Simulation summary

With PET-OMat-S (machine-learned potential), we obtain for the (11-20) surface of GeSi3 (R3m) (5.9 Å film, hydrogen-capped) an E_surf with the bulk solid and H₂ molecules as reference states of 0.108 J m⁻².
Calculations on the (111) surface of diamond cubic Si (Fd-3m) (18.8 Å film, hydrogen-capped) with revPBE (remark: doubtful: it includes the strain energy of another functional's geometry) yield an E_surf with the bulk solid and H₂ molecules as reference states of 0.126 J m⁻².